formula & space group & case & method & remark & result \\
\hline
Ba & Im-3m & +1.5% biaxial strain in the (001) plane & mBEEF & - & density of states within about 0.2 eV of the Fermi level 1.327 states/eV per atom; mean Fermi velocity 3.560 10⁵ m/s; energy relative to the unstrained cell 0.458 meV/atom; mean in-plane stress, positive in tension 0.161 GPa \\
Mo₂IrRh & P4/mmm, #123 & +2.4% (001) biaxial strain, out-of-plane dimension fixed & PBEsol+SOC & - & density of states within about 0.2 eV of the Fermi level 0.566 states/eV per atom; mean Fermi velocity 6.318 10⁵ m/s \\
Nb₄B₂SnTe & P6̄m2, #187 & ε = +2.4% along [112̄0], all other strain components zero & MACE-MPA-0 (machine-learned potential) & without LO-TO splitting & highest zone-center phonon 459 cm⁻¹ \\
ScInN₂ & P3m1, #156 & - & PBEsol on HSE06 bands+SOC & - & electron mobility at 300 K (mean over directions) 687.7 cm²/(V s); electron mobility at 300 K (in the basal plane) 841.8 cm²/(V s); electron mobility at 300 K (along c) 379.5 cm²/(V s); electron mobility at 300 K (along the stress) 841.8 cm²/(V s); electron mobility at 300 K (across the stress, on average) 610.6 cm²/(V s); hole mobility at 300 K (mean over directions) 17.97 cm²/(V s) \\